Simulation summary

Ba2SnTiO6 (P4/mmm), (001) in-plane biaxial strain of -1.6% by PET-OMAD-S (machine-learned potential) => atomic volume 13.0 Å³ per atom
PtNiCu3 (P3m1) by EAM (force field) (remark: without LO-TO splitting) => highest-frequency Γ mode without LO–TO splitting 294 cm-1
SiGe (P3m1), +1.2% uniaxial strain parallel to [11-20] by PBE0 => theoretical minimum direct band gap 1.704 eV
Na9Sn4 (Cmcm) by DFT (LDA) => electronic density of states near the Fermi level (within about 0.4 eV) 0.268 states/eV per atom